First-principles data

Calculations on a free-standing 2D crystal of ordered ZrS0.5Se1.5 [Cm] (3L) with LDA (remark: doubtful) yield a CBM depth below vacuum of 5.50 eV.

Calculations on a BaAl2Si2(010) slab [Pnma] (t_film = 4.3 Å) with WC yield a CBM depth below vacuum of 2.83 eV.